According to optB88-vdW//rev-vdW-DF2, the reaction NH3* → NH2* + H* on Si-terminated C54-TiSi2(111) (remark: the same calculation in rev-vdW-DF2 missed its lab check) has a transition-state energy relative to the adsorbed reactant of 0.95 eV and an E_TS relative to the gas-phase reactant of 0.26 eV.